Simulation summary

crystal; space group; method; energy per atom referenced to the P63/mmc structure [meV atom⁻¹]
BN; Fmm2; PBEsol; 0.00